First-principles data

Calculations on InSc₅N₆ (C2/m) ((001) in-plane biaxial strain of +3%) with PET-MAD-S 1.6+D3(BJ) (machine-learned potential) yield an atomic volume of 11.9 Å³ per atom.

With GGA-PBE, we obtain for ZrTiO4 (I41/amd) (+1.5% biaxial strain in the (100) plane, other dimensions held) a mean nearest-neighbour (NN) spacing of 1.876 angstrom, a minimum first-shell distance around Ti of 1.821 angstrom and a longest Ti bond length in the first coordination shell of 1.831 angstrom.